crystal, system, method, remark, result
clean α-Al₂O₃(0001) surface with an adsorbed Nb_6 cluster, "most stable structure located, not reacted with the substrate", r²SCAN+rVV10, this method missed its lab check, "energy per atom to break the cluster up completely into isolated adatoms on the surface 1.67 eV; dissociation energy for loss of one atom as an isolated adatom 1.86 eV; energy per atom above the bulk-metal reference 1.91 eV; cohesive energy per atom of the adsorbed cluster, including its bonding to the surface, vs. free atoms (positive = bound) 4.85 eV; reaction energy for dissociation into adsorbed fragments of 4 and 2 atoms 2.73 eV; reaction energy for dissociation into adsorbed fragments of 3 and 3 atoms 2.45 eV"
a 4-atom Co cluster on α-cristobalite SiO2(101) with 2.4 OSiMe3 and 2.4 OH per nm², "lowest form found, unreacted with the surface", HSE06+D3(BJ)//r²SCAN+rVV10, the same calculation in r2SCAN+rVV10 missed its lab check; may include a change of the surface itself; an atom lies within the surface; rests on an intact structure that is metastable against reacting with the surface; the program warned about an electronic state, "energy per atom to break the cluster up completely into isolated adatoms on the surface 0.91 eV; cohesive energy per atom of the adsorbed cluster, including its bonding to the surface, vs. free atoms (positive = bound) 1.50 eV; reaction energy for dissociation into adsorbed fragments of 2 and 2 atoms 1.08 eV"
Re5/Mo(110), "most stable structure located, not reacted with the substrate", r²SCAN+rVV10, this method missed its lab check, "energy per atom to break the cluster up completely into isolated adatoms on the surface 0.37 eV; dissociation energy for loss of one atom as an isolated adatom 0.47 eV; energy per atom above the bulk-metal reference 1.08 eV; cohesive energy per atom of the adsorbed cluster, including its bonding to the surface, vs. free atoms (positive = bound) 6.88 eV; reaction energy for dissociation into adsorbed fragments of 3 and 2 atoms 1.12 eV"
a 5-atom Zn cluster on Rh(111), "lowest form found, unreacted with the surface", DFT (PBEsol), "the same calculation in r2SCAN+rVV10 missed its lab check; a larger cell may hold a lower, longer shape", "energy per atom to break the cluster up completely into isolated adatoms on the surface 0.15 eV; dissociation energy for loss of one atom as an isolated adatom 0.32 eV; energy per atom above the bulk-metal reference -0.57 eV; cohesive energy per atom of the adsorbed cluster, including its bonding to the surface, vs. free atoms (positive = bound) 2.15 eV; reaction energy for dissociation into adsorbed fragments of 3 and 2 atoms 0.38 eV"
Mn_6 on clean β-Si₃N₄(0001), "most stable structure located, not reacted with the substrate", r²SCAN+rVV10, "this method missed its lab check; the program warned about an electronic state; the surface is metastable, as it has a lower form; the flat form isn't level", "energy per atom to break the cluster up completely into isolated adatoms on the surface -0.75 eV; cohesive energy per atom of the adsorbed cluster, including its bonding to the surface, vs. free atoms (positive = bound) 3.74 eV; reaction energy for dissociation into adsorbed fragments of 4 and 2 atoms -0.98 eV; reaction energy for dissociation into adsorbed fragments of 3 and 3 atoms -1.91 eV"
"Sb_2 on F-terminated TiN(111), F filling every site of the next N layer", "most stable structure located, not reacted with the substrate", RPBE, the same calculation in r2SCAN+rVV10 missed its lab check; rests on an intact structure that is metastable against reacting with the surface; a cluster changed between flat and heaped in this method; an idealized termination, energy per atom to break the cluster up completely into isolated adatoms on the surface 1.42 eV; dissociation energy for loss of one atom as an isolated adatom 2.85 eV
cluster of 2 Cu atoms on adsorbate-free Si(100) in the p(2×2) buckled-dimer reconstruction, "most stable structure located, not reacted with the substrate", r²SCAN+rVV10, this method missed its lab check; may include a change of the surface itself; an atom lies within the surface; includes the cost of raising sunken adatoms to the surface; the intact adatom is only metastable, energy per atom to break the cluster up completely into isolated adatoms on the surface -0.02 eV; dissociation energy for loss of one atom as an isolated adatom -0.05 eV
"Co_4/ZnO(101̄0) (wurtzite, bare surface)", "most stable structure located, not reacted with the substrate", HSE06+D3(BJ)//r²SCAN+rVV10, the same calculation in r2SCAN+rVV10 missed its lab check; rests on an intact structure that is metastable against reacting with the surface; the flat form isn't level, "energy per atom to break the cluster up completely into isolated adatoms on the surface 0.41 eV; cohesive energy per atom of the adsorbed cluster, including its bonding to the surface, vs. free atoms (positive = bound) 2.43 eV; reaction energy for dissociation into adsorbed fragments of 2 and 2 atoms 1.46 eV"
"4-atom Al cluster on bare C54 TiSi₂, (001) face", "most stable structure located, not reacted with the substrate", DFT (PBEsol), "the same calculation in r2SCAN+rVV10 missed its lab check; rests on an intact structure that is metastable against reacting with the surface; the thin slab distorts; the surface is metastable, as it has a lower form", energy per atom to break the cluster up completely into isolated adatoms on the surface 0.44 eV; dissociation energy for loss of one atom as an isolated adatom 0.50 eV
clean InP(110) surface with an adsorbed Bi_5 cluster, "most stable structure located, not reacted with the substrate", rev-vdW-DF2, the same calculation in r2SCAN+rVV10 missed its lab check; may include a change of the surface itself, "energy per atom to break the cluster up completely into isolated adatoms on the surface 0.66 eV; dissociation energy for loss of one atom as an isolated adatom 0.39 eV; cohesive energy per atom of the adsorbed cluster, including its bonding to the surface, vs. free atoms (positive = bound) 2.77 eV; reaction energy for dissociation into adsorbed fragments of 3 and 2 atoms 1.48 eV"
cluster of 6 Ti atoms on the clean rutile TiO₂(110) surface, "most stable structure located, not reacted with the substrate", DFT (PBEsol), "the same calculation in r2SCAN+rVV10 missed its lab check; the intact adatom is only metastable; a larger cell may hold a lower, longer shape; rests on an intact structure that is metastable against reacting with the surface; a cluster reacted with the surface in this method; depends on the slab's thickness; the flat form isn't level", energy per atom to break the cluster up completely into isolated adatoms on the surface -0.63 eV